Calculated properties

- SiHF₂-SiH₃ + ClO⁻ reaction in water (Si–Si bond oxidation, silicon cluster model), 3 more waters included explicitly, 1 mol dm⁻³ etchant, oxidation proceeds stepwise: ωB97M-V/SMD//B3LYP-D4 (remark: this method missed its lab check; the change with temperature is unreliable; another path, with a much lower barrier, may be taken instead; a deeper minimum may come first, from which it would be higher; rough, as its top isn't a saddle; only the oxidant's O transfer was searched, and its Cl transfer may be much faster) Gibbs energy of activation at 80 °C taken as the largest increase from the reactants or any preceding minimum 43.5 kJ/mol, log10 k (Eyring, per bond, k in s⁻¹, 80 °C, 1 M etchant) 6.4
- amorphous indium zinc oxide with an atomic In:Zn ratio of 1:1, O atom (bonded to 3 In at 2.08 to 2.15 Å), pristine, quenched model 6: r²SCAN with semicore states (remark: such values missed their lab check; a learned potential made the glass) C_Q(¹⁷O) 5.36 MHz
- ZrSiO4 [I41/amd], vacancy of Zr, net spin 0 μB at charge 0 and 1 μB at charge -1, in a metastable form at charge -1: HISS (remark: a lower electronic state was found; one charge is never the lowest (negative U); the carrier changes its orbital on the way; one vibration describes it poorly; such barriers missed their lab check, and real ones can be far lower) activation barrier for capture of an electron at charge 0, Marcus model 0.12 eV, classical barrier for hole capture at charge state -1 (configuration-coordinate diagram) 0.00 eV, Marcus barrier for hole capture in charge state -1 0.05 eV
- amorphous oxide with a metal composition of In:Ga:Zn = 10:1:1, In atom (with a share of the trapped electrons; neighbours O at 2.15, 2.16 and 2.24 Å; nearest metal In at 2.85 Å; 2.09 Å from the defect) at an O vacancy holding one H (charge -1; as H on metal; the missing O was bonded to 3 In and 1 Zn; nearest metals In at 2.1 Å, In at 2.1 Å, Zn at 2.2 Å, In at 2.6 Å and Zn at 3.7 Å): HSE06 on r²SCAN geometries (remark: such values missed their lab check, which had only other elements; a learned potential made the glass; it may ionize in a larger cell; metals trap two of the electrons, and in HSE06 such forms are almost never as stable as charge +1; the sign means little, as η is near 1) ¹¹⁵In quadrupolar coupling constant C_Q -349 MHz, η (EFG) 0.98
- gaseous Nb(NtBu), name: (tert-butylimido)niobium: G0W0@ωB97X-D3(BJ)//ωB97X-D3(BJ) (remark: not checked against measurements) BE of occupied level 1 (levels counted from the highest, degeneracies grouped) 6.5 eV, BE of occupied level 2 (levels counted from the highest, degeneracies grouped) 6.6 eV, BE of occupied level 3 (levels counted from the highest, degeneracies grouped) 9.0 eV, BE of occupied level 4 (levels counted from the highest, degeneracies grouped) 11.9 eV, BE of occupied level 5 (levels counted from the highest, degeneracies grouped) 11.9 eV, BE of occupied level 6 (levels counted from the highest, degeneracies grouped) 12.8 eV
- atomic nitrogen on Co(0001) precovered with a monolayer of H at fcc hollow sites, adsorbate loading of 1.19 per nm²: r²SCAN+rVV10 (remark: at best metastable, as a reacted form is lower in r2SCAN+rVV10) slab deformation energy 0.99 eV, E_int between the deformed adsorbate and surface -4.42 eV, adsorption energy contribution from nonlocal vdW correlation -0.13 eV, ZPE change on adsorption 0.10 eV, highest harmonic wavenumber of the adsorbate 661 cm-1
- gaseous FeH(CO)2, name: dicarbonylhydridoiron: G0W0@ωB97X-D3(BJ)//ωB97X-D3(BJ) (remark: not checked against measurements; a ground state's spin is unsure) BE of occupied level 7 (levels counted from the highest, degeneracies grouped) 10.7 eV, BE of occupied level 8 (levels counted from the highest, degeneracies grouped) 11.1 eV, BE of occupied level 9 (levels counted from the highest, degeneracies grouped) 11.3 eV, BE of occupied level 10 (levels counted from the highest, degeneracies grouped) 15.3 eV, BE of occupied level 11 (levels counted from the highest, degeneracies grouped) 15.6 eV, BE of occupied level 12 (levels counted from the highest, degeneracies grouped) 16.3 eV
- alpha-Al₂O₃, tantalum incorporated on the aluminum sublattice, neutral charge state, spin moment 2 μB, defect density 1×10²⁰ cm⁻³: r²SCAN + T-matrix and Boltzmann transport (remark: this method missed its lab check; leaves out scattering by the defect's spin or reorientation) average phonon-defect scattering rate at 2 THz 8.1 ns⁻¹, average phonon-defect scattering rate at 3 THz 160 ns⁻¹, average phonon-defect scattering rate at 4 THz 540 ns⁻¹, average phonon-defect scattering rate at 6 THz 190 ns⁻¹, average phonon-defect scattering rate at 8 THz 140 ns⁻¹, average phonon-defect scattering rate at 12 THz 160 ns⁻¹
- a-GeSe₂, reaction Ge-Se + H2 → Ge-H + H-Se of one molecule with one Ge-Se bond, Ge–Se site (2.4 Å, chosen for a low product energy), transition state: attacked Ge bonded to 4 Se, leaving Se to 2 Ge, angle 79° relative to the bond: r²SCAN+rVV10 (remark: a learned potential made the glass) net atomic charge on the attacked Ge (Bader) 0.92 e, net atomic charge of the leaving Se from Bader analysis -0.59 e, Bader charge on the attacking H atom of the molecule -0.07 e, q_Bader(transferred H) 0.03 e
- Si(100)(2×1)-I, one I atop each dimer atom, etch step (*Si)2(*SiI)SiI → the surface without it + SiI2(g) (SiI2 leaving, with its neighbour's I), in-plane supercell area: 1.18 nm2: r²SCAN+rVV10 (remark: this method missed its lab check on desorption; a ligand bridges two atoms, which the equation doesn't show; for the first to leave a perfect terrace; includes the strain of a crowded layer; the product is barely a minimum) product desorption energy 0.76 eV
- monoclinic HfO2 [P21/c], C on O's site next to Mg on Hf's site, charge +1, spin 1/2, on the O site with 3 Hf at a mean 2.08 Å, about C1 symmetry, nucleus: C with 2 O at 1.41 to 1.43 Å, 1 Mg at 2.16 Å and 2 Hf at 2.40 to 2.66 Å, part of the defect and with the most spin: r²SCAN on HSE06 geometries N↑ − N↓ in the atom's Voronoi cell 0.594 electrons
- the reaction Al(C2H5)Cl* → Al(C2H5)* + Cl* on Al/Cu-terminated η2-CuAl(001) (axes b < c < a): RPBE//rev-vdW-DF2 (remark: this method puts whole depositions too far uphill) ΔE of reaction with adsorbates at infinite separation -0.05 eV
- amorphous SiO₂ surface model (OH coverage = 4.1 nm⁻²), band of the antisymmetric Si-O stretch of O bonded to two Si (one mode per cell) at the reacting site after the step O-H* + SiMe3(OEt) → O-SiMe2(OEt)* + CH4, slab model with a cell area of 1.5 nm²: r²SCAN+rVV10 (remark: not checked against measurements; one small patch, and a learned potential made the glass; the product may have lower forms) IIR per cell (E ⊥ surface) 290 km/mol
- amorphous indium gallium oxide with an atomic In:Ga ratio of 2:1, In atom (bonded to 5 O; 2.74 Å from the defect) at interstitial H (charge +1; as a hydroxyl; nearest metals In at 2.5 Å, In at 2.7 Å, In at 2.7 Å, In at 2.8 Å and In at 2.9 Å): HSE06 on r²SCAN geometries (remark: such values missed their lab check, which had only other elements; a learned potential made the glass) ¹¹⁵In quadrupolar coupling constant C_Q -210 MHz
- a single Mn adatom at a close-packed step of Rh(100): transition-state theory on RPBE with PBEsol's prefactor (remark: the same calculation in r2SCAN+rVV10 missed its lab check on barriers) terrace hopping rate per path at 25 °C 210 s⁻¹, terrace hopping rate per path at 100 °C 24000 s⁻¹, terrace hopping rate per path at 250 °C 5.3e+06 s⁻¹, terrace hopping rate per path at 400 °C 1e+08 s⁻¹
- aqueous half-reaction [TiCl(OH)(H₂O)₄]²⁺ + e⁻ ⇌ [TiCl(OH)(H₂O)₄]⁺: ωB97M-V/C-PCM//B3LYP-D4 with no outer waters and a literature proton hydration energy (remark: the same calculation in ωB97M-V/SMD missed its lab check) standard reduction potential E° versus the standard hydrogen electrode 1.36 V
- Re-doped Cu Σ5 (310)[001] symmetric tilt grain boundary (fcc), solute coverage of one atom per 0.81 nm²: r²SCAN (remark: this method missed its lab check) solute binding energy at the most stable site relative to a substitutional site in bulk Cu, negative if bound -0.39 eV
- reaction HfCpNCl2* → HfNCl2* + (Cp)* on Hf/N-terminated HfN(100): harmonic transition-state theory on rev-vdW-DF2 (remark: this method missed its lab check on barriers; the saddle is mainly another motion than the bond's breaking) decadic logarithm of the forward rate coefficient in s⁻¹ at 200 °C -4.9, decadic logarithm of the forward rate coefficient in s⁻¹ at 300 °C -1.6, decadic logarithm of the forward rate coefficient in s⁻¹ at 400 °C 0.8, log10 kb (s⁻¹ per site, unit coverages) at 300 °C -4.3
- amorphous In2O3, O atom (bonded to 3 In; 2.81 Å from the defect) at an O vacancy holding one H (charge +1; as H on metal; the missing O was bonded to 4 In; nearest metals In at 2.1 Å, In at 2.1 Å, In at 2.4 Å, In at 2.5 Å and In at 3.5 Å): HSE06 on r²SCAN geometries (remark: such values missed their lab check; a learned potential made the glass) C_Q(¹⁷O) 5.56 MHz
- single Sc impurity in organosilicate low-k glass (SiCOH) with one methyl group for each three Si, charge state 0, averaged over the lowest-energy site in each cell: r²SCAN (remark: not checked against measurements; the glass is a bond-switching model) E_sol (ref. bulk Sc) 1.03 eV, solution energy relative to a free scandium atom -2.98 eV
- amorphous indium zinc oxide with an atomic In:Zn ratio of 2:1, O atom (bonded to 1 In and 3 Zn; 3.02 Å from the defect) at an O vacancy holding two H (charge 0; as two H on metals; the missing O was bonded to 1 In and 2 Zn; nearest metals Zn at 2.0 Å, In at 2.1 Å, Zn at 2.3 Å, In at 3.4 Å and In at 3.4 Å): LAK on r²SCAN geometries (remark: such values missed their lab check; a learned potential made the glass) C_Q(¹⁷O) 2.51 MHz
- amorphous gallium zinc oxide with an atomic Ga:Zn ratio of 5:1, O atom (bonded to 2 Ga and 1 Zn at 1.82 to 2.06 Å) (the higher in coupling of 2 such), pristine, quenched model 4: LAK on r²SCAN geometries (remark: such values missed their lab check; a learned potential made the glass) C_Q(¹⁷O) 4.19 MHz
- Ta [#136], bound vacancy–sulfur pair, ground-state Ta vacancy site, 8 Ta around S, vacancy formation counted, S reference gas-phase S₂: RPBE on rescaled r²SCAN geometries (remark: not checked against measurements) solution energy E_sol excluding zero-point energy -0.76 eV, dissolution energy with r2SCAN zero-point correction -0.74 eV
- SiH₃Cl* → SiH₂Cl* + H* on CoSi(100) (Co/Si-terminated) with 0.6 nm⁻² of preadsorbed 1,4-diisopropyl-1,4-diazabutadiene, 1.56 nm² cell, iPr-dad: 1,4-diisopropyl-1,4-diazabutadiene: optB88-vdW//rev-vdW-DF2 (remark: not checked against measurements; it may split as it lands) ΔE of reaction with adsorbates at infinite separation -0.15 eV
- GaN (gallium nitride) [#186], struck N lattice atom, WZ, PKA coordinated by 4 Ga, 192 atoms, 0 K, recoil ≈3° off a bond axis and toward that neighbor, 3° to a PKA→bonded neighbor vector, 71° to c, impact parameter b = 0.1 Å for Ga 1.9 Å downrange: r²SCAN molecular dynamics maximum excursion d_max of the primary knock-on atom (PKA) following a recoil of 29.7 eV 4.59 Å
- zinc-blende SiGe [F-43m], Co on Si's site, an ordered alloy, charge -1, spin 1, about Cs symmetry, nucleus: Si with 4 Ge at 2.41 to 2.42 Å, 3.9 Å from the atom with the most spin, mean of 2 alike: HSE06 (remark: rough, as it's sensitive to the k-mesh; the isotropic part lacks core polarization) isotropic part of the ²⁹Si hyperfine tensor -4.15 MHz, ²⁹Si anisotropic hyperfine parameter b (with A∥ = a + 2b) 0.98 MHz
- third intermediate in the aqueous cleavage of the Si-N bond of SiF3-NHSi(OH)3 (a cluster model of silicon nitride) by acid hydrolysis with H3O⁺, 3 further explicit waters, etchant at 1 mol/L, associative path; at this point: adduct: ωB97M-V/SMD//B3LYP-D4 Wiberg bond index of the Si–N bond to the leaving group 0.44, IAO charge on the central Si atom 2.03 e, IAO charge on the leaving N -0.97 e, Wiberg bond index (WBI) for the new Si-O bond 0.70
- N vacancy close to the GaN(0001)/HfO₂ interface, depth 1.5 Å in GaN, interface 1 = Ga-polar (0001) GaN meeting HfO₂, 4 Ga nearest neighbours: HSE06 (remark: one site in one model; a metastable level; the defect moves or rebonds away from this site; includes a wider rearrangement of the stack; not converged with the cell's size; this method missed its lab check; includes rebonding) vertical charge transition level above the GaN VBM (charge +2 → +3) 0.04 eV, structural relaxation energy after vertical charging, q = +2 to q = +3 1.86 eV, configuration-coordinate difference ΔQ between the +3 and +2 charge states 18.0 amu^½ Å
- HfO₂:Sr,W (3.12 and 3.12 cat%, respectively) in the monoclinic P21/c phase, zero stress, one Hf₃₀SrWO₆₄ special quasirandom structure (SQS): r²SCAN+rVV10 average low-frequency dielectric constant at constant strain 18.1, lowest principal static κ at fixed strain 14.7, middle principal static relative permittivity at fixed strain 19.0, highest principal static k value at fixed strain 20.7
- amorphous In-Ga-Zn oxide (In:Ga:Zn = 1:1:4), O atom (neighbours Ga at 1.88 Å (which has 4 O), Zn at 2.00 Å (4 O), In at 2.21 Å (6 O), Zn at 2.35 Å (4 O)), defect-free, quenched sample 6: r²SCAN (remark: not checked against measurements; a learned potential made the glass) initial-state O 1s core-level binding energy shift relative to the O average in the defect-free film 0.49 eV
- interstitial Cu near the interface of amorphous HfO2 on amorphous In3GaZn2O8, 0.5 Å into the amorphous In3GaZn2O8 from interface 2, bonded to 4 O + 1 Zn at charge +3, bonded to 2 O + 1 Zn at charge +1: HISS (remark: one site in one model; includes a wider rearrangement of the stack; not converged with the cell's size) U_eff = E(q+1) + E(q−1) − 2E(q) at q = +2 2.09 eV
- HCOOH* → HCO* + OH* on iridium(111) with a preadsorbed acac layer of 1.9 acac per nm², 1.61 nm² cell, acac: acetylacetonate: harmonic transition-state theory on RPBE//rev-vdW-DF2 (remark: any barrier to entering the layer is left out) log10 of the unblocked reaction probability per gas-surface encounter at 300 °C (no blocking by the layer) -10.3